Calculated properties

- HCOOH* → COOH* + H* on Ru(0001) precovered with 4.9 C₂H₅/nm², lateral cell area: 1.02 nm²: harmonic transition-state theory on RPBE//rev-vdW-DF2 (remark: the layer has a lower arrangement that the search missed; the search may have missed a lower arrangement of the layer; the barrier may be far too high, as the top wasn't joined to the reactant; no saddle, as the path falls straight to the products) base-10 logarithm of the per-site reverse rate constant in s⁻¹ at 300 °C and unit coverages 4.1